{"compound": "orthorhombic molybdenum(VI) fluoride", "method": "rev-vdW-DF2", "remark": "has imaginary modes", "shortest F-F distance [Å]": 2.602, "shortest F-Mo distance [Å]": 1.841}